Computed values

[GGA-PBEsol] PdTeO4 (space group C2/c) (remark: without LO-TO splitting): highest-frequency Γ mode without LO–TO splitting = 673 cm^-1
[GGA-PBEsol] ordered BaAs0.25P2.75 (space group P1): calculated band gap = 1.21 eV
[GGA-PBEsol] Ag2Na4Br5Cl (space group Cmmm): directional harmonic mean hole mass ⟨1/mh*⟩⁻¹ = 0.793 mₑ, Hill-averaged shear modulus GH = 11.91 GPa, Young's modulus E in the Hill approximation = 31.30 GPa, highest phonon frequency at q = 0 for the cell used in the calculation = 199.9 cm^-1, energy of mixing ΔE_mix (reference states: Na2AgCl3 and Na2AgBr3, both in space group I4/mmm) = 10.90 meV/atom, Poisson's ratio (Voigt–Reuss–Hill average) = 0.314
[GGA-PBEsol] RuCaO4F (space group C2/m): net magnetic moment μ = 0.14 μ_B/atom
[HSE] Ba3NAs (space group P6_3/mmc): calculated minimum direct band gap = 1.531 eV
[AM05] Nb2SrSe6 (space group C2/m): calculated minimum direct band gap = 0.599 eV
[PET-MAD-S 1.6+D3(BJ) (machine-learned potential)] CdMgLi2P2 (space group P-4m2): isotropic average of the lattice thermal conductivity tensor at 300 K = 4.877 W/(m·K), lattice thermal conductivity perpendicular to the c axis at 300 K = 5.368 W/(m·K), lattice contribution to the c-axis thermal conductivity at 300 K = 3.894 W/(m·K), Tr(κL)/3 at 300 K with zero isotopic mass variance = 4.996 W/(m·K)
[rev-vdW-DF2] AlGaSeS (space group P3m1) (remark: without LO-TO splitting): highest-frequency Γ mode without LO–TO splitting = 422 cm^-1
[SCAN] VKBr5Cl (space group Imm2) (remark: doubtful: it includes the strain energy of another functional's geometry): energy of mixing ΔE_mix (reference states: KVCl6 and KVBr6, both in space group F-43m) = -5.892 meV/atom
[PBEsol+D3(BJ)] ordered Ba0.5Sr1.5Zn (space group P4mm): D(E) averaged from about 0.2 eV below to about 0.2 eV above EF = 0.796 states/eV per atom
[PET-OMAD-S (machine-learned potential)] ordered MgS0.2Te0.8 (space group Imm2): lowest optical-branch frequency at the BZ center (negative for an imaginary mode) = 36.76 cm^-1
[PET-OMat-S (machine-learned potential)] Ag2CuSn (space group Imm2): Hill-averaged shear modulus GH = 15.29 GPa, Young's modulus E in the Hill approximation = 43.18 GPa, Poisson's ratio (Voigt–Reuss–Hill average) = 0.412, vL (polycrystal) = 3.323 km s⁻¹, transverse sound velocity vt of the polycrystalline aggregate = 1.288 km s⁻¹, θD^el = 166.1 K
[rVV10] Sn2ZrS4Se2 (space group P3m1), pressurized to 1 GPa: volume per atom = 23.8 A^3/atom
[r²SCAN] Sc3RbK2Te6 (space group Cm): calculated band gap = 1.21 eV
[r²SCAN] BeNa2GeSe3S (space group P1), +1.5% biaxial strain parallel to (001), zero out-of-plane strain: average nearest-neighbor distance = 2.365 angstrom, shortest bond length from Na to its first coordination sphere = 2.813 angstrom, d_max from Na to its first coordination shell = 3.024 angstrom
[GGA-PBEsol] ordered GeS0.8Se0.2 (space group R-3m): second-order elastic constant C44 = 74.24 GPa, Poisson's ratio (Voigt–Reuss–Hill average) = 0.202, vL (polycrystal) = 5.385 km s⁻¹, transverse sound velocity vt of the polycrystalline aggregate = 3.292 km s⁻¹, θD^el = 402.1 K